{"compound": "H2O2 adsorbed on Si(111), with one Cl on each top Si atom", "system": "coverage 0.87 per nm², intact", "method": "r²SCAN+rVV10", "remark": "at best metastable, as a reacted form is lower in r2SCAN+rVV10", "net charge of the adsorbed species by Bader partitioning [e]": -0.02, "vacuum energy level shift on adsorption [eV]": 0.19}